Computed values

Formula & Symmetry & Functional & Remark & Result \\
\hline
BN on MoSi2N4 & - & r2SCAN+rVV10 with HSE06 band edges & this method failed a lab check: barrier for holes & valence-band edge of MoSi₂N₄ above that of BN 0.730 eV \\
Ba₃In₂O₅Cl₂ & I4/mmm & r2SCAN meta-GGA & - & shear elastic modulus 36 GPa; tensile modulus 93 GPa \\
Ag(001)/X1 oxyorthosilicate-type La₂SiO₅(1̄01) interface & - & r2SCAN+rVV10 with HSE06 band edges & - & n-type SBH 2.61 eV \\
Cu(001)/scheelite-type HfGeO₄(001) interface & - & r2SCAN+rVV10 & this method failed a lab check: a work of adhesion's change between two substrates & interface separation energy 1.08 J/m²; metal–substrate work of adhesion Wa (not exceeding 2σ_metal) 1.08 J/m²; wetting angle θ 118 deg \\
orthorhombic SrCaGe(100) with a hexagonal Ti(0001) overlayer & - & r2SCAN+rVV10 & - & closest atomic contact across the interface 2.67 Å; interface dipole barrier 3.01 eV \\
cubic TiN(100)/cubic Rb₂Se(111) stack & - & r2SCAN+rVV10 with HSE06 band edges & this method failed a lab check: a barrier's change between two metals on one substrate & n-type SBH 0.465 eV; p-type SBH 2.17 eV \\
face-centered cubic Rh(110)/tetragonal CuAlS₂(110) stack & - & r2SCAN+rVV10 with HSE06 band edges & this method failed a lab check: a barrier's change between two metals on one substrate & n-type SBH 1.74 eV; p-type SBH 1.40 eV \\
PtSTe on MoSe2 & - & r2SCAN+rVV10 with HSE06 band edges & this method failed a lab check: barrier for holes & valence-band edge of MoSe₂ above that of PtSTe -0.598 eV \\
Tm-Fe-Al compound Tm₆Fe₂Al & Immm & r2SCAN meta-GGA & - & density 8.90 g/cm³; energy relative to competing phases 19 meV atom⁻¹; N(EF) 0.69 per eV per atom \\
orthorhombic CsS(010) with a tetragonal GeO₂(101) overlayer, lattice match 2 & - & r2SCAN+rVV10 & - & work of separation per unit area 0.712 J/m²; closest atomic contact across the interface 2.42 Å; interface dipole barrier 2.74 eV \\
cubic GaAs(111)B with a trigonal CaMg₂Sb₂(0001) overlayer & - & r2SCAN+rVV10 & - & work of separation per unit area 1.18 J/m²; closest atomic contact across the interface 2.59 Å; interface dipole barrier -1.54 eV \\
Fm-3m CoSi2(110) on Pm-3m KZnF3(100) & - & r2SCAN+rVV10 with HSE06 band edges & this method failed a lab check: a barrier's change between two metals on one substrate & n-type SBH 2.93 eV; p-type SBH 3.44 eV \\
cubic SrO(100) with a tetragonal RuIn₃(001) overlayer, lattice match 2 & - & r2SCAN+rVV10 & - & work of separation per unit area 0.838 J/m²; closest atomic contact across the interface 2.28 Å; interface dipole barrier 2.04 eV \\
trigonal MgBr₂(0001) with a B2 TmTl(111) overlayer & - & r2SCAN+rVV10 & - & closest atomic contact across the interface 3.06 Å; interface dipole barrier 0.603 eV \\
hexagonal Tb(0001)/triclinic HfZrO₄(110) [baddeleyite (110)] stack & - & r2SCAN+rVV10 with HSE06 band edges & this method failed a lab check: a barrier's change between two metals on one substrate; 4f levels left out & n-type SBH 0.663 eV; p-type SBH 4.71 eV \\
MoTeS on HfNI & - & r2SCAN+rVV10 & - & binding energy per unit area 16.7 meV/Å²; d_int 3.58 Å; interfacial dipole step ΔV 0.141 eV \\